RPBE on r²SCAN geometries run on NbN (space group No. 187), Ta in solid solution, rich limits from the elemental reference phases or the onset of spontaneous vacancy formation, neglecting secondary compound phases (remark: the same calculation in r2SCAN missed its lab check) finished: equilibrium Ea for Nb-vacancy-assisted diffusion from the ground-state site, Nb-rich = 6.07 eV, N-rich equilibrium activation enthalpy of diffusion via V_Nb, with its most stable site as the zero of energy = 4.16 eV
RPBE on r²SCAN geometries run on NbSi2 (space group No. 180), Co in solid solution, rich limits from the elemental reference phases or the onset of spontaneous vacancy formation, neglecting secondary compound phases (remark: the same calculation in r2SCAN missed its lab check; this route is in doubt) finished: equilibrium Ea for Nb-vacancy-assisted diffusion from the ground-state site, Nb-rich = 9.28 eV, Si-rich equilibrium activation enthalpy of diffusion via V_Nb, with its most stable site as the zero of energy = 6.21 eV
RPBE on r²SCAN geometries run on Nb4N3 (space group No. 139), V in solid solution, rich limits from the elemental reference phases or the onset of spontaneous vacancy formation, neglecting secondary compound phases (remark: the same calculation in r2SCAN missed its lab check) finished: equilibrium Ea for Nb-vacancy-assisted diffusion from the ground-state site, Nb-rich = 4.42 eV, N-rich equilibrium activation enthalpy of diffusion via V_Nb, with its most stable site as the zero of energy = 3.05 eV